The (C_O + Ta_Zr) complex in m-zirconium dioxide (charge 0, spin 1/2, on the O site with 4 Zr at a mean 2.21 Å, about C1 symmetry, nucleus: O with 3 Zr at 2.15 to 2.30 Å and 1 Ta at 2.28 Å, 2.63 Å from the atom with the most spin) was studied in r2SCAN on HSE06 geometries (remark: this charge is never the stable one; in a test radical the isotropic part was over 25% off the all-electron value), where its isotropic part of the ¹⁷O hyperfine tensor equals -17.1 MHz and its A_dip(¹⁷O) (A∥ = A_iso + 2A_dip) equals -5.06 MHz.

Within DD-PBE0 on HSE06 geometries, Al on Hf's site next to interstitial Cu in monoclinic HfO2 (P21/c) (charge -1, spin 1/2, about C1 symmetry, nucleus: O with 4 Hf at 2.08 to 2.29 Å, 2.47 Å from the atom with the most spin) (remark: this charge is never the stable one) is found to have an isotropic part of the ¹⁷O hyperfine tensor of -38.4 MHz, an A_dip(¹⁷O) (A∥ = A_iso + 2A_dip) of -8.73 MHz, a CQ(¹⁷O) of -0.83 MHz and a spin density integrated over the atom's Voronoi cell of 0.069 electrons.

Within HSE06, Hf on Al's site next to Mg on Al's site in theta-Al2O3 (C2/m) (charge +1, spin 1/2, on the Al site with 6 O at a mean 1.93 Å and the Al site with 6 O at a mean 1.93 Å, about C1 symmetry, nucleus: O with 2 Al at 1.73 Å and 1 Mg at 1.97 Å, 2.9 Å from the atom with the most spin) (remark: HSE06, which gave the structure, may spread the hole too far) is found to have an isotropic part of the ¹⁷O hyperfine tensor of -3.35 MHz, an A_dip(¹⁷O) (A∥ = A_iso + 2A_dip) of -4.31 MHz, a CQ(¹⁷O) of 3.29 MHz, an asymmetry parameter of the electric-field-gradient (EFG) tensor of 0.26, a spin density integrated over the atom's Voronoi cell of 0.023 electrons and a s-projected spin magnetization within the atom's PAW sphere of 0.001 electrons.

Within DD-PBE0 on HSE06 geometries, the (Sc_Hf + Ta_Hf) complex in HZO (Pc, No. 7) (polar orthorhombic phase, Hf and Zr in alternate (001) planes, charge +1, spin 1/2, about C1 symmetry, nucleus: O with 2 Hf at 2.04 to 2.22 Å and 1 Zr at 2.15 Å, 2.56 Å from the atom with the most spin) is found to have an isotropic part of the ¹⁷O hyperfine tensor of -15.9 MHz, an A_dip(¹⁷O) (A∥ = A_iso + 2A_dip) of -18.4 MHz, a CQ(¹⁷O) of 2.09 MHz and a spin density integrated over the atom's Voronoi cell of 0.108 electrons.

A substitutional vanadium impurity at the germanium site in rutile germania (P4_2/mnm, No. 136) (charge 0, spin 1/2, about D2h symmetry, nucleus: O with 3 Ge at 1.87 to 1.92 Å, 3.45 Å from the atom with the most spin, mean of 4 alike) was studied in r2SCAN on HSE06 geometries (remark: in a test radical the isotropic part was over 25% off the all-electron value), where its isotropic part of the ¹⁷O hyperfine tensor equals -3.00 MHz and its A_dip(¹⁷O) (A∥ = A_iso + 2A_dip) equals -0.56 MHz.

Within HSE06, the (Al_Ga + Fe_Ga) complex in monoclinic gallium(III) oxide (charge +1, spin 2, on the Ga site with 6 O at a mean 2.00 Å and the Ga site with 6 O at a mean 2.00 Å, about C1 symmetry, nucleus: O with 1 Fe at 1.86 Å, 1 Ga at 1.90 Å and 1 Al at 1.99 Å, 1.86 Å from the atom with the most spin) (remark: the ground state is unsure) is found to have an isotropic part of the ¹⁷O hyperfine tensor of -7.69 MHz, an A_dip(¹⁷O) (A∥ = A_iso + 2A_dip) of 3.43 MHz, a spin density integrated over the atom's Voronoi cell of 0.045 electrons, a s-projected spin magnetization within the atom's PAW sphere of 0.003 electrons and an atomic p spin population ρp (PAW sphere) of 0.029 electrons.

Ir on Ti's site in rutile TiO2 (P42/mnm) (charge +1, spin 1, about D2h symmetry, nucleus: O with 3 Ti at 1.94 to 1.98 Å, 4.57 Å from the atom with the most spin, mean of 8 alike) was studied in DD-PBE0 on HSE06 geometries, where its isotropic part of the ¹⁷O hyperfine tensor equals -0.19 MHz, its A_dip(¹⁷O) (A∥ = A_iso + 2A_dip) equals -0.42 MHz and its spin density integrated over the atom's Voronoi cell equals 0.004 electrons.

Within HSE06, P on Si's site next to Y on Hf's site in HfSiO4 (I41/amd) (charge -1, spin 1/2, about C1 symmetry, nucleus: O with 1 P at 1.68 Å and 2 Hf at 2.08 to 2.19 Å, 1.68 Å from the atom with the most spin) (remark: this charge is never the stable one) is found to have an isotropic part of the ¹⁷O hyperfine tensor of -142 MHz, an A_dip(¹⁷O) (A∥ = A_iso + 2A_dip) of -27.0 MHz, a CQ(¹⁷O) of -4.03 MHz, an asymmetry parameter of the electric-field-gradient (EFG) tensor of 0.40, a spin density integrated over the atom's Voronoi cell of 0.168 electrons and a s-projected spin magnetization within the atom's PAW sphere of 0.016 electrons.